## a rearranged form of amorphous InGaZnO4 with OH, after replacing 0.9 OH per nm² by F, 1.16 nm² cell
r²SCAN+rVV10 results
remark: one patch of a glass that a learned potential made
mean Bader charge before modification of surface Ga bonded to 1 F of the added atoms: 1.96 e
Q_Bader (mean, after modification) of surface Ga bonded to 1 added F: 2.00 e
mean interatomic distance, prior to modification, along the Ga–O back bonds that stay intact, for surface Ga binding 1 added F: 1.857 Å
mean bond distance from surface Ga carrying 1 added F to its back-bonded O neighbors, intact bonds, after modification: 1.844 Å